Y3BiRu4O14 (yttrium bismuth ruthenium oxide) (space group R-3m, no. 166) by DFT-r2SCAN -> mean electron mass 2.30 electron masses
barium pyrosulfate (space group P-1, no. 2) by DFT-r2SCAN -> mean electron mass 0.67 electron masses
RaPoI (space group Immm, no. 71) by r2SCAN+rVV10 -> mean electron mass 0.27 electron masses
SrGa4O7 (space group Pmn21) by DFT-r2SCAN -> mean electron mass 0.36 electron masses
Cs2TlWF6 (cesium thallium tungsten fluoride) (space group Fm-3m, no. 225) by r2SCAN+U -> mean electron mass 0.65 electron masses
Na2GeP2 (space group Ibam, no. 72) by DFT-r2SCAN -> mean electron mass 0.74 electron masses
Se2S (space group C2, no. 5) by r2SCAN+rVV10 -> mean electron mass 0.38 electron masses
K2SBr2Cl4 (space group I4/m, no. 87) by r2SCAN+rVV10 -> mean electron mass 0.52 electron masses
Ba3BiSb (space group P21/c) by r2SCAN+rVV10 -> mean electron mass 0.26 electron masses
Cr2CaSr4O6S2 (space group P-4m2, no. 115) by DFT-r2SCAN -> mean electron mass 2.50 electron masses
CsBa2PuO5 (cesium barium plutonium oxide) (space group Immm, no. 71) by DFT-r2SCAN -> mean electron mass 22.00 electron masses
cesium hexachlorozirconate (space group Fm-3m, no. 225) by r2SCAN+rVV10 -> mean electron mass 2.60 electron masses